First-principles data

When a Ga vacancy (V_Ga) near the interface of an a-HfO₂ film on a-InGaZnO₄ (1.0 angstroms inside the InGaZnO₄ (amorphous) from interface 1) is calculated with hybrid DFT (HSE06) (remark: one site in one model; a metastable level; includes a wider rearrangement of the stack; an unsure charge correction; this method missed its lab check), the Et − Ev (+3/+2), a-InGaZnO₄ is 1.44 eV.
We ran HISS on C on O's site with added H near the interface of amorphous Al2O3 on amorphous InGaZnO4 (6.9 Å into the amorphous InGaZnO4 from interface 1) (remark: one site in one model; one charge is only metastable; includes a wider rearrangement of the stack; an unsure charge correction; its depth differs with its charge; the same calculation in HSE06 missed its lab check) and found that its Et − Ev (+5/+4), a-InGaZnO₄ is 5.66 eV.
When near-interfacial V_O in an amorphous SiO₂/InGaZnO₄ bilayer, both layers amorphous (1.5 angstroms inside the SiO₂ (amorphous) from interface 2) is calculated with DFT (r2SCAN) (remark: one site in one model; one charge is only metastable; includes a wider rearrangement of the stack; an unsure charge correction; the same calculation in HSE06 missed its lab check), the Et − Ev (+2/+1), a-InGaZnO₄ is 4.33 eV.